Relaxed structures from a DFT study of these cases:
- a Si dangling bond (backed by three O) with added F near the interface of SiO2 on Si(001) under 1.5% biaxial tension
- a Si dangling bond (backed by three O) near the interface of SiO2 on Si(001) under 1.5% biaxial tension

They can include metastable forms and reference structures, such as a clean host or a free molecule. Learned potentials proposed many of the starting structures, and made any amorphous part.

A periodic cell (FH5O69Si133), relaxed in r2SCAN:
208
Lattice="11.0519 0 0 0 11.0519 0 0.5807 0.1501 29.684" pbc="T T T"
O 8.45 2.726 0.249
O 2.853 8.303 0.152
Si 4.461 4.165 0.643
Si 1.695 7.2 0.6
Si 3.981 9.434 0.62
Si 1.318 1.266 0.701
Si 7.586 7.486 0.748
Si 9.296 9.23 0.714
Si 7.358 1.586 0.757
Si 9.569 3.801 0.837
Si 2.872 5.493 1.838
Si 8.449 5.585 1.94
Si 0.096 8.316 1.943
Si 5.671 8.318 1.905
Si 5.764 2.802 2.035
Si 2.87 11.058 1.959
Si 0.055 2.629 2.143
Si 8.426 10.997 2.053
Si 4.299 6.86 3.231
Si 4.296 1.389 3.29
Si 1.513 4.129 3.278
Si 9.864 6.874 3.335
Si 1.475 9.69 3.32
Si 7.087 4.215 3.364
Si 6.953 9.698 3.359
Si 9.78 1.267 3.473
Si 2.903 2.764 4.638
Si 2.901 8.263 4.592
Si 8.408 8.276 4.634
Si 5.625 0.025 4.708
Si 8.425 2.764 4.702
Si 0.17 5.497 4.681
Si 5.647 5.538 4.676
Si 0.144 10.996 4.767
Si 1.527 1.381 6.023
Si 7.025 1.399 6.04
Si 4.275 4.142 6.01
Si 9.831 4.122 6.031
Si 1.546 6.897 6
Si 7.039 6.914 6.016
Si 9.777 9.623 6.045
Si 4.246 9.651 5.998
Si 8.427 5.51 7.345
Si 0.146 2.744 7.384
Si 5.65 2.774 7.371
Si 2.908 5.522 7.37
Si 5.648 8.295 7.357
Si 11.187 8.251 7.354
Si 2.886 11.037 7.358
Si 8.412 11.047 7.373
Si 4.267 1.381 8.687
Si 9.801 1.367 8.734
Si 1.53 4.127 8.716
Si 7.05 4.143 8.712
Si 4.287 6.909 8.727
Si 9.814 6.872 8.698
Si 1.498 9.653 8.7
Si 7.017 9.679 8.716
Si 11.191 5.493 10.048
Si 8.415 8.26 10.012
Si 5.628 11.081 10.046
Si 2.919 2.752 10.061
Si 8.415 2.761 10.078
Si 5.683 5.523 10.063
Si 2.885 8.296 10.062
Si 11.186 11.024 10.066
Si 1.543 1.357 11.395
Si 6.983 1.406 11.416
Si 4.312 4.136 11.412
Si 9.819 4.137 11.423
Si 1.522 6.865 11.389
Si 7.066 6.903 11.411
Si 9.774 9.621 11.368
Si 4.25 9.719 11.401
Si 11.226 2.733 12.716
Si 2.95 5.521 12.743
Si 11.133 8.198 12.698
Si 5.657 8.331 12.675
Si 8.341 10.995 12.66
Si 5.652 2.802 12.848
Si 8.447 5.523 12.791
Si 2.892 11.073 12.822
Si 9.746 1.317 13.904
Si 4.334 6.982 14.047
Si 1.452 9.561 13.994
Si 1.584 4.108 14.066
Si 6.99 9.659 14.088
Si 4.271 1.425 14.237
Si 7.075 4.204 14.201
Si 9.815 6.88 14.184
Si 11.039 10.903 15.219
Si 8.52 2.698 15.363
Si 11.273 5.446 15.432
Si 2.856 8.272 15.372
Si 5.829 5.827 15.485
Si 8.384 8.313 15.462
Si 5.676 11.055 15.509
Si 3.087 3.022 15.591
O 1.057 0.888 15.912
Si 10.276 3.671 16.612
Si 7.393 1.154 16.741
Si 4.262 4.697 16.699
Si 1.811 6.632 16.732
Si 4.092 9.742 16.705
Si 9.525 9.899 16.72
Si 7.016 7.224 17.048
Si 0.836 2.02 17.05
O 2.351 2.625 17.058
O 3.045 5.674 17.261
O 8.472 11.062 17.251
H 3.192 10.667 17.452
O 5.086 4.045 17.949
O 6.864 2.041 18.012
H 9.872 4.047 17.983
O 1.042 7.28 18.02
O 10.129 9.105 18.028
Si 5.496 8.647 18.178
O 11.396 1.21 18.363
Si 6.409 3.454 18.665
O 7.642 4.524 18.665
O 9.663 6.542 18.738
Si 10.737 7.774 18.746
Si 8.087 6.092 18.907
O 6.106 9.939 19.016
O 4.915 7.617 19.331
Si 11.133 1.208 19.954
O 5.955 3.148 20.17
O 11.156 8.236 20.241
O 9.537 1.151 20.296
O 0.756 2.563 20.498
O 7.819 6.356 20.502
Si 5.803 10.521 20.506
O 0.723 10.882 20.548
O 4.843 0.768 20.557
O 3.363 2.901 20.788
Si 4.697 7.773 20.936
Si 4.847 2.327 21.011
O 1.749 4.972 21.107
O 7.22 10.984 21.111
O 3.167 7.334 21.248
Si 11.105 9.548 21.193
Si 1.898 3.347 21.33
O 5.054 9.318 21.319
Si 8.765 0.235 21.404
O 9.541 9.868 21.494
O 5.655 6.801 21.799
Si 2.442 6.112 22.033
Si 7.134 6.174 21.966
O 7.076 4.615 22.437
O 5.341 2.53 22.542
O 0.817 9.223 22.573
O 8.857 1.012 22.808
O 3.587 5.303 22.845
O 1.632 2.902 22.855
O 1.405 6.725 23.11
O 7.898 7.02 23.122
Si 6.312 3.523 23.38
H 2.091 3.341 23.579
Si 0.72 8.067 23.695
O 10.242 7.739 24.024
O 7.32 2.582 24.232
Si 8.223 1.232 24.268
O 5.413 4.372 24.427
Si 4.019 5.176 24.386
Si 8.769 7.292 24.46
O 7.357 10.95 24.668
O 2.807 4.307 25.041
O 4.177 6.644 25.036
O 1.438 8.571 25.045
O 9.477 1.482 25.264
O 8.867 5.892 25.291
O 8.158 8.502 25.373
O 5.63 8.882 25.435
F 2.921 10.661 25.44
Si 7.05 9.67 25.635
O 0.815 2.739 25.868
Si 4.71 7.724 26.123
Si 2.228 9.432 26.148
Si 2.098 3.617 26.323
Si 10.378 2.261 26.353
O 9.579 3.642 26.718
Si 9.148 5.216 26.738
O 3.409 8.485 26.751
O 3.217 2.684 27.018
O 5.443 4.161 27.129
O 7.032 10.318 27.131
O 5.563 6.857 27.214
O 1.215 10.048 27.245
O 1.67 4.821 27.304
O 10.364 6.067 27.432
O 10.631 1.158 27.533
O 5.452 1.448 27.454
O 7.766 5.351 27.568
Si 4.67 2.844 27.705
Si 6.172 5.462 27.797
Si 6.248 0.224 28.18
Si 11.28 10.885 28.235
Si 0.618 5.571 28.268
O 10.153 9.867 28.825
O 1.433 6.782 28.975
H 7.877 7.394 28.998
O 5.197 10.334 28.987
O 7.329 0.933 29.151
O 4.49 3.159 29.288
O 11.119 4.482 29.32
H 2.437 2.332 29.375
O 5.886 5.395 29.399
O 1.034 0.29 29.556

A periodic cell (FH5O69Si133), relaxed in HSE06:
208
Lattice="11.0519 0 0 0 11.0519 0 0.5807 0.1501 29.684" pbc="T T T"
O 2.863 8.309 0.188
O 8.449 2.742 0.29
Si 1.705 7.207 0.631
Si 1.327 1.273 0.726
Si 4.472 4.186 0.662
Si 9.31 9.248 0.746
Si 3.987 9.441 0.652
Si 7.359 1.598 0.785
Si 7.6 7.501 0.791
Si 9.57 3.812 0.871
Si 2.886 5.508 1.866
Si 5.678 8.329 1.935
Si 8.455 5.596 1.977
Si 0.104 8.325 1.969
Si 2.867 11.06 1.988
Si 5.763 2.814 2.056
Si 8.43 11.011 2.079
Si 0.061 2.637 2.165
Si 4.295 1.399 3.309
Si 1.521 4.139 3.296
Si 4.306 6.873 3.258
Si 1.478 9.696 3.348
Si 7.087 4.226 3.387
Si 9.871 6.886 3.36
Si 6.959 9.71 3.381
Si 9.784 1.279 3.495
Si 2.906 8.273 4.613
Si 5.627 0.038 4.723
Si 2.906 2.775 4.655
Si 8.427 2.775 4.718
Si 0.177 5.507 4.697
Si 5.65 5.55 4.697
Si 8.412 8.288 4.65
Si 0.145 11.007 4.785
Si 1.529 1.393 6.036
Si 9.834 4.134 6.041
Si 4.276 4.153 6.024
Si 1.551 6.906 6.015
Si 7.043 6.926 6.029
Si 4.25 9.664 6.01
Si 7.027 1.411 6.052
Si 9.778 9.635 6.059
Si 0.147 2.756 7.392
Si 5.653 2.786 7.378
Si 2.91 5.533 7.381
Si 8.431 5.522 7.352
Si 5.65 8.307 7.365
Si 11.189 8.262 7.361
Si 2.888 11.048 7.366
Si 8.413 11.059 7.38
Si 4.269 1.393 8.69
Si 9.801 1.379 8.737
Si 1.531 4.139 8.72
Si 7.053 4.155 8.715
Si 4.288 6.921 8.731
Si 9.816 6.884 8.701
Si 1.499 9.665 8.702
Si 7.019 9.691 8.721
Si 11.192 5.506 10.048
Si 8.416 8.272 10.01
Si 5.629 11.093 10.046
Si 2.92 2.763 10.058
Si 8.415 2.772 10.077
Si 5.685 5.535 10.061
Si 2.884 8.308 10.061
Si 11.186 11.035 10.063
Si 1.544 1.367 11.386
Si 6.983 1.417 11.414
Si 4.313 4.148 11.404
Si 9.818 4.15 11.415
Si 1.522 6.878 11.386
Si 7.065 6.916 11.404
Si 9.775 9.633 11.362
Si 4.249 9.731 11.394
Si 11.225 2.746 12.698
Si 2.952 5.533 12.732
Si 11.132 8.214 12.692
Si 5.655 8.343 12.662
Si 8.342 11.004 12.651
Si 5.649 2.814 12.838
Si 8.444 5.536 12.777
Si 2.891 11.085 12.811
Si 9.75 1.331 13.885
Si 1.581 4.119 14.044
Si 4.334 6.994 14.035
Si 1.454 9.578 13.986
Si 6.984 9.668 14.074
Si 4.266 1.437 14.223
Si 7.07 4.22 14.183
Si 9.808 6.893 14.167
Si 11.03 10.915 15.204
Si 8.518 2.711 15.332
Si 11.273 5.46 15.4
Si 2.858 8.284 15.358
Si 8.364 8.313 15.448
Si 5.825 5.84 15.471
Si 5.673 11.066 15.489
Si 3.076 3.032 15.571
O 1.034 0.881 15.934
Si 10.269 3.69 16.573
Si 7.39 1.17 16.711
Si 4.254 4.706 16.676
Si 1.806 6.641 16.706
Si 4.096 9.752 16.689
Si 9.508 9.903 16.687
Si 0.823 2.042 17.041
O 2.337 2.639 17.032
Si 7.006 7.231 17.047
O 3.037 5.684 17.231
O 8.465 11.074 17.213
H 3.193 10.679 17.427
O 5.087 4.06 17.921
H 9.852 4.083 17.934
O 6.864 2.066 17.973
O 1.025 7.284 17.987
O 10.12 9.107 17.985
Si 5.489 8.66 18.176
O 11.38 1.28 18.376
Si 6.401 3.466 18.643
O 7.632 4.537 18.663
O 9.653 6.56 18.733
Si 10.73 7.789 18.718
Si 8.084 6.1 18.908
O 6.095 9.95 19.014
O 4.907 7.637 19.329
Si 11.124 1.245 19.964
O 5.934 3.147 20.14
O 11.16 8.27 20.201
O 9.531 1.182 20.315
O 0.746 2.587 20.533
O 7.828 6.356 20.505
Si 5.8 10.53 20.503
O 0.714 10.91 20.531
O 4.838 0.773 20.558
O 3.354 2.904 20.796
Si 4.702 7.786 20.935
Si 4.84 2.333 21
O 1.757 4.984 21.134
O 7.218 10.996 21.099
Si 11.101 9.571 21.163
O 3.179 7.34 21.255
O 5.057 9.329 21.319
Si 8.76 0.244 21.403
Si 1.9 3.36 21.353
O 9.538 9.88 21.46
O 5.671 6.822 21.79
Si 2.446 6.133 22.05
Si 7.143 6.186 21.969
O 7.066 4.631 22.442
O 5.346 2.543 22.523
O 0.806 9.243 22.543
O 8.85 0.988 22.821
O 1.647 2.913 22.877
O 3.583 5.331 22.873
O 1.402 6.76 23.109
O 7.909 7.021 23.131
Si 6.307 3.53 23.373
H 2.094 3.359 23.6
Si 0.716 8.105 23.681
O 10.242 7.778 24.022
O 7.317 2.586 24.214
Si 8.221 1.241 24.275
O 5.4 4.358 24.429
Si 4.02 5.183 24.407
Si 8.777 7.316 24.465
O 7.355 10.97 24.703
O 1.438 8.628 25.019
O 2.804 4.327 25.067
O 4.202 6.643 25.059
O 9.477 1.515 25.26
O 8.897 5.927 25.308
O 8.155 8.523 25.374
O 5.634 8.891 25.47
F 2.927 10.694 25.471
Si 7.049 9.686 25.661
O 0.819 2.752 25.894
Si 4.708 7.733 26.144
Si 2.223 9.456 26.147
Si 2.099 3.632 26.346
Si 10.377 2.277 26.359
O 9.584 3.662 26.724
O 3.393 8.492 26.741
Si 9.158 5.238 26.75
O 3.224 2.708 27.041
O 5.459 4.17 27.15
O 5.549 6.868 27.245
O 1.202 10.055 27.245
O 7.025 10.333 27.156
O 1.664 4.825 27.332
O 10.618 1.159 27.527
O 5.449 1.462 27.495
O 10.37 6.075 27.463
O 7.768 5.381 27.565
Si 4.676 2.864 27.729
Si 6.178 5.476 27.814
Si 6.249 0.238 28.212
Si 11.281 10.901 28.24
Si 0.621 5.577 28.3
O 10.169 9.885 28.859
O 1.444 6.777 29.013
H 7.896 7.399 29.043
O 5.209 10.348 29.028
O 7.331 0.947 29.179
O 4.489 3.193 29.306
H 2.484 2.348 29.433
O 11.115 4.499 29.354
O 5.905 5.404 29.416
O 1.05 0.326 29.541

A periodic cell (FH6O69Si133, net moment 1 μB), relaxed in r2SCAN:
209
Lattice="11.0519 0 0 0 11.0519 0 0.5807 0.1501 29.684" pbc="T T T"
O 2.866 8.342 0.18
O 8.485 2.741 0.293
Si 4.51 4.218 0.572
Si 1.706 7.229 0.574
Si 4 9.466 0.619
Si 1.321 1.256 0.664
Si 7.377 1.612 0.744
Si 7.59 7.475 0.725
Si 9.3 9.213 0.706
Si 9.595 3.839 0.826
Si 2.909 5.523 1.821
Si 5.693 8.332 1.902
Si 2.878 0.033 1.966
Si 5.766 2.833 2.023
Si 8.451 5.602 1.954
Si 0.105 8.329 1.961
Si 0.091 2.648 2.126
Si 8.447 11.005 2.051
Si 4.31 6.888 3.222
Si 4.31 1.416 3.281
Si 1.542 4.154 3.256
Si 9.872 6.888 3.341
Si 1.486 9.712 3.315
Si 9.801 1.295 3.448
Si 7.088 4.233 3.358
Si 6.971 9.714 3.354
Si 2.918 2.79 4.642
Si 2.914 8.287 4.603
Si 8.422 8.297 4.648
Si 5.639 0.048 4.706
Si 8.437 2.783 4.703
Si 0.191 5.512 4.679
Si 5.655 5.567 4.683
Si 0.153 11.019 4.771
Si 1.537 1.407 6.021
Si 7.038 1.419 6.038
Si 9.844 4.144 6.027
Si 4.285 4.17 6.012
Si 1.556 6.918 6.001
Si 7.048 6.937 6.021
Si 4.26 9.678 5.998
Si 9.787 9.65 6.05
Si 0.155 2.767 7.395
Si 5.663 2.799 7.378
Si 2.917 5.547 7.383
Si 8.44 5.533 7.354
Si 0.148 8.275 7.365
Si 5.656 8.321 7.369
Si 2.896 11.062 7.366
Si 8.421 11.072 7.386
Si 4.275 1.41 8.692
Si 9.809 1.393 8.743
Si 1.537 4.153 8.724
Si 7.06 4.17 8.719
Si 4.293 6.936 8.736
Si 9.821 6.899 8.705
Si 1.508 9.68 8.708
Si 7.024 9.704 8.726
Si 8.421 8.286 10.027
Si 5.634 0.057 10.059
Si 2.927 2.778 10.075
Si 8.422 2.788 10.093
Si 11.197 5.52 10.062
Si 5.691 5.55 10.077
Si 2.891 8.322 10.079
Si 11.194 11.049 10.08
Si 1.549 1.385 11.407
Si 6.987 1.436 11.428
Si 4.318 4.166 11.424
Si 9.824 4.166 11.437
Si 1.526 6.892 11.403
Si 7.071 6.931 11.425
Si 9.78 9.648 11.381
Si 4.255 9.748 11.414
Si 11.231 2.762 12.733
Si 11.135 8.224 12.718
Si 5.661 8.36 12.692
Si 8.347 11.025 12.674
Si 2.952 5.547 12.761
Si 8.451 5.552 12.81
Si 2.896 11.102 12.839
Si 5.657 2.833 12.864
Si 9.749 1.347 13.919
Si 1.454 9.59 14.009
Si 1.584 4.136 14.087
Si 4.333 7.011 14.061
Si 6.996 9.691 14.101
Si 7.078 4.235 14.22
Si 9.817 6.906 14.207
Si 4.273 1.459 14.251
Si 11.039 10.931 15.239
Si 8.529 2.728 15.383
Si 2.854 8.301 15.388
Si 11.274 5.47 15.461
Si 5.827 5.86 15.499
Si 8.383 8.344 15.481
Si 5.681 11.089 15.517
Si 3.084 3.047 15.616
O 1.055 0.919 15.926
Si 10.284 3.69 16.645
Si 4.26 4.729 16.717
Si 4.09 9.784 16.704
Si 9.528 9.927 16.744
Si 7.394 1.186 16.758
Si 1.807 6.667 16.761
Si 0.84 2.029 17.091
O 2.353 2.643 17.079
Si 7.007 7.262 17.059
O 3.043 5.705 17.273
O 8.473 11.094 17.259
H 3.183 10.717 17.433
O 6.866 2.08 18.018
O 5.091 4.076 17.954
H 9.87 4.076 18.009
O 1.04 7.318 18.043
O 10.133 9.137 18.045
Si 5.484 8.692 18.185
O 11.403 1.2 18.39
O 7.65 4.567 18.645
Si 6.418 3.496 18.676
O 9.658 6.578 18.737
Si 10.735 7.808 18.78
Si 8.082 6.133 18.916
O 6.104 9.981 19.009
O 4.87 7.669 19.314
Si 11.152 1.207 19.994
O 5.975 3.205 20.18
O 9.556 1.168 20.335
O 11.139 8.261 20.275
O 4.87 0.825 20.545
O 0.803 2.562 20.495
O 7.787 6.412 20.489
Si 5.804 10.562 20.508
O 0.732 10.882 20.596
O 3.394 2.944 20.819
Si 4.651 7.824 20.926
Si 4.879 2.374 21.034
O 1.751 4.989 21.102
O 7.229 10.992 21.107
O 3.128 7.369 21.232
O 5.011 9.373 21.295
Si 11.1 9.557 21.26
Si 8.764 0.262 21.447
Si 1.917 3.371 21.35
O 9.54 9.897 21.543
O 5.621 6.864 21.772
Si 2.427 6.138 22.036
Si 7.11 6.271 21.972
O 5.411 2.554 22.548
O 7.042 4.723 22.46
O 0.793 9.215 22.64
O 8.819 1.052 22.838
O 3.585 5.346 22.842
O 1.648 2.917 22.867
O 1.386 6.726 23.108
O 7.871 7.175 23.067
Si 6.322 3.602 23.4
H 1.968 3.442 23.611
Si 0.691 8.033 23.755
O 10.221 7.689 24.067
O 7.385 2.73 24.246
Si 8.207 1.332 24.303
O 5.351 4.365 24.441
Si 3.981 5.205 24.395
Si 8.689 7.412 24.463
O 7.207 11.146 24.697
O 2.735 4.371 25.035
O 4.203 6.666 25.038
O 1.44 8.512 25.098
O 8.205 8.781 25.221
O 9.471 1.496 25.296
F 10.469 4.966 25.333
O 8.458 6.162 25.428
O 5.641 8.923 25.435
H 2.897 10.553 25.468
Si 7.018 9.797 25.599
O 0.821 2.687 25.957
Si 4.77 7.724 26.132
Si 2.278 9.413 26.151
Si 2.055 3.656 26.327
Si 10.353 2.262 26.428
Si 9.308 5.195 26.53
O 3.462 8.462 26.784
O 3.239 2.75 26.977
O 9.527 3.537 26.964
O 5.5 4.186 27.115
O 7.024 10.369 27.133
O 5.67 6.862 27.186
O 1.276 10.009 27.297
O 1.675 4.837 27.353
O 5.437 1.484 27.467
O 10.335 6.127 27.5
O 10.623 1.084 27.556
O 7.9 5.265 27.567
Si 4.683 2.907 27.668
Si 6.337 5.458 27.736
Si 6.248 0.272 28.172
Si 11.302 10.84 28.235
Si 0.601 5.629 28.253
O 10.176 9.811 28.831
O 1.451 6.838 28.967
H 7.899 7.368 28.978
O 5.213 10.381 29.009
O 7.332 0.968 29.158
H 2.449 2.28 29.307
O 4.479 3.217 29.265
O 11.186 4.57 29.397
O 5.97 5.415 29.361
O 1.014 0.252 29.601

A periodic cell (FH6O69Si133, net moment 1 μB), relaxed in r2SCAN:
209
Lattice="11.0519 0 0 0 11.0519 0 0.5807 0.1501 29.684" pbc="T T T"
O 2.866 8.349 0.173
O 8.463 2.748 0.257
Si 1.331 1.297 0.598
Si 4.557 4.184 0.575
Si 1.69 7.261 0.588
Si 4.005 9.472 0.601
Si 7.39 1.592 0.746
Si 7.61 7.523 0.737
Si 9.329 9.261 0.689
Si 9.573 3.847 0.8
Si 2.919 5.519 1.778
Si 2.867 0.049 1.927
Si 8.452 5.619 1.944
Si 5.696 8.351 1.901
Si 5.784 2.813 2.039
Si 0.111 8.365 1.974
Si 0.095 2.666 2.083
Si 8.471 11.019 2.065
Si 1.546 4.163 3.228
Si 4.312 6.888 3.2
Si 4.301 1.411 3.271
Si 9.874 6.904 3.332
Si 1.498 9.739 3.313
Si 9.821 1.32 3.44
Si 7.097 4.241 3.355
Si 6.977 9.728 3.352
Si 2.913 2.796 4.625
Si 2.919 8.292 4.587
Si 8.42 8.303 4.644
Si 5.635 0.052 4.7
Si 8.447 2.795 4.698
Si 0.195 5.52 4.661
Si 5.653 5.571 4.672
Si 0.161 11.039 4.769
Si 1.541 1.419 6.02
Si 7.038 1.426 6.026
Si 4.282 4.173 5.998
Si 9.851 4.155 6.02
Si 1.557 6.925 5.985
Si 7.045 6.941 6.014
Si 4.261 9.678 5.991
Si 9.789 9.66 6.037
Si 8.438 5.536 7.346
Si 0.153 2.774 7.391
Si 5.659 2.802 7.366
Si 2.913 5.55 7.371
Si 0.146 8.278 7.351
Si 5.653 8.32 7.365
Si 2.897 11.063 7.359
Si 8.416 11.075 7.375
Si 4.275 1.41 8.685
Si 9.803 1.394 8.734
Si 1.534 4.158 8.718
Si 7.055 4.168 8.708
Si 4.287 6.934 8.728
Si 9.818 6.903 8.696
Si 1.504 9.68 8.697
Si 7.022 9.705 8.719
Si 8.415 8.284 10.021
Si 5.629 0.053 10.055
Si 2.92 2.776 10.066
Si 8.411 2.783 10.086
Si 5.683 5.544 10.067
Si 11.189 5.521 10.057
Si 2.882 8.319 10.07
Si 11.186 11.046 10.069
Si 1.54 1.379 11.396
Si 6.98 1.427 11.428
Si 4.309 4.16 11.417
Si 9.813 4.16 11.425
Si 1.516 6.891 11.4
Si 7.06 6.925 11.414
Si 9.773 9.646 11.375
Si 4.245 9.743 11.405
Si 11.216 2.752 12.721
Si 11.126 8.225 12.716
Si 5.645 8.349 12.682
Si 8.341 11.014 12.677
Si 2.941 5.54 12.754
Si 8.436 5.541 12.798
Si 2.882 11.093 12.831
Si 5.639 2.821 12.859
Si 9.745 1.338 13.923
Si 1.444 9.589 14.015
Si 1.568 4.124 14.071
Si 4.317 7.005 14.058
Si 6.98 9.672 14.093
Si 4.252 1.444 14.249
Si 7.06 4.222 14.207
Si 9.8 6.899 14.191
Si 11.018 10.912 15.254
Si 8.505 2.716 15.374
Si 11.258 5.464 15.434
Si 2.843 8.295 15.396
Si 5.803 5.838 15.487
Si 8.35 8.309 15.476
Si 5.661 11.067 15.508
Si 3.048 3.029 15.612
O 1.011 0.869 16.013
Si 10.255 3.698 16.619
Si 7.374 1.159 16.741
Si 4.231 4.707 16.7
Si 4.091 9.764 16.723
Si 9.493 9.889 16.731
Si 1.783 6.65 16.75
Si 0.791 2.04 17.115
O 2.309 2.643 17.076
Si 6.986 7.214 17.061
O 8.452 11.068 17.243
O 3.019 5.687 17.26
H 3.187 10.7 17.45
O 5.067 4.047 17.927
O 6.829 2.036 18.001
H 9.852 4.101 17.979
O 0.997 7.276 18.032
O 10.098 9.098 18.033
Si 5.48 8.644 18.198
O 11.316 1.31 18.453
O 7.626 4.508 18.623
Si 6.382 3.452 18.657
O 9.616 6.546 18.76
Si 10.697 7.773 18.775
Si 8.048 6.071 18.926
O 6.139 9.899 19.041
O 4.847 7.615 19.311
Si 11.049 1.216 20.051
O 5.918 3.161 20.154
O 11.113 8.234 20.262
O 9.461 1.135 20.419
O 4.838 0.763 20.462
O 7.74 6.286 20.507
Si 5.775 10.503 20.52
O 0.663 10.869 20.552
O 0.661 2.54 20.669
O 3.308 2.866 20.676
Si 4.607 7.772 20.922
Si 4.793 2.31 20.955
O 1.7 4.905 21.162
O 3.089 7.289 21.209
Si 11.073 9.539 21.235
O 7.169 10.931 21.193
O 4.936 9.33 21.283
Si 1.908 3.289 21.388
Si 8.709 0.197 21.539
O 9.514 9.839 21.56
O 5.598 6.845 21.783
Si 7.046 6.164 21.984
Si 2.389 6.079 22.05
O 5.239 2.489 22.486
O 6.899 4.633 22.498
O 0.844 9.228 22.581
O 1.996 2.84 22.926
O 3.558 5.327 22.863
O 8.793 0.917 22.964
O 1.334 6.709 23.09
O 7.872 7.027 23.075
Si 6.158 3.474 23.39
H 1.219 2.613 23.458
Si 0.71 8.066 23.705
O 10.209 7.814 23.987
O 7.185 2.542 24.19
Si 8.034 1.171 24.383
Si 3.919 5.156 24.417
Si 8.747 7.323 24.41
F 10.978 2.034 24.533
O 5.208 4.195 24.477
O 7.069 10.908 24.622
O 4.317 6.611 24.997
O 1.461 8.503 25.056
O 2.648 4.562 25.197
O 8.87 5.931 25.228
O 8.109 8.516 25.316
O 5.569 8.866 25.525
O 9.004 1.325 25.626
Si 6.986 9.648 25.631
H 2.989 10.452 25.574
Si 10.42 2.179 26.083
Si 4.749 7.625 26.165
Si 2.297 9.313 26.186
O 9.554 3.6 26.419
O 0.865 2.947 26.472
Si 2.205 3.752 26.522
Si 9.288 5.166 26.596
O 3.404 8.273 26.82
O 3.457 2.791 26.907
O 5.791 4.102 27.14
O 7.093 10.254 27.149
O 10.738 0.976 27.246
O 10.619 5.951 27.186
O 5.685 6.792 27.223
O 1.297 9.862 27.342
O 5.571 1.42 27.424
Si 4.872 2.863 27.637
O 8.015 5.427 27.606
O 2.06 4.909 27.677
Si 6.413 5.451 27.793
Si 11.321 10.843 28.127
Si 6.33 0.196 28.158
Si 0.732 5.606 28.257
O 10.178 9.874 28.82
O 1.316 6.919 29.038
H 7.905 7.441 28.988
O 5.237 10.35 28.982
O 7.379 0.888 29.186
O 4.621 3.175 29.229
H 2.531 2.361 29.317
O 11.065 4.595 29.3
O 6.072 5.384 29.405
O 1.017 0.354 29.476
